H-adatom defect on free-standing monolayer SnSe in the puckered phase
functional: dielectric-dependent range-separated hybrid r2SCAN
remark: one charge is never the lowest in HSE06 (negative U); such values missed their lab check
transition level above valence band (+1/0): 1.22 eV
transition level below conduction band (+1/0): 0.97 eV
transition level relative to the vacuum level (+1/0): -3.86 eV
transition level above valence band (0/-1): 0.94 eV
transition level below conduction band (0/-1): 1.25 eV
transition level relative to the vacuum level (0/-1): -4.14 eV

gaseous MoCp(CO)(NO), name: carbonyl(cyclopentadienyl)(nitrosyl)molybdenum
functional: B2GP-PLYP-D3(BJ)//ωB97X-D3(BJ)
remark: not checked against measurements; spin-contaminated
vertical electron affinity: 0.64 eV
adiabatic electron affinity: 1.04 eV
anion vertical detachment energy: 2.32 eV

amorphous indium-zinc oxide (1:2 In:Zn), O atom (neighbours Zn at 1.92 Å (which has 5 O), In at 2.09 Å (6 O), In at 2.14 Å (5 O), Zn at 2.14 Å (5 O); 2.5 Å from the defect) at interstitial H (charge 0; as H on metal; nearest metals Zn at 1.7 Å, In at 2.2 Å, Zn at 2.3 Å, Zn at 2.7 Å and In at 3.2 Å)
functional: HSE06 on r2SCAN geometries
remark: a learned potential made the glass; the structure isn't a minimum in HSE06; this form is never the stable one in HSE06
isotropic ¹⁷O hyperfine coupling: -6.4 MHz
principal ¹⁷O hyperfine value (smallest in size): 8.3 MHz
principal ¹⁷O hyperfine value (middle in size): 8.4 MHz
principal ¹⁷O hyperfine value (largest in size): -36.0 MHz

Ge-Ge scission by H2O(l) (Ge model cluster: Ge(GeH3)2(OH)-GeH3), in neat water with 3 additional explicit waters, direct route without adduct formation
functional: PBE0-D3(BJ)/SMD//B3LYP-D4
remark: this method missed its lab check; no saddle was found, so a constrained structure stands in for it
Gibbs energy of the first transition state relative to the separated reactants (Ge-O forms and Ge-Ge breaks, 25 °C): 145.5 kJ/mol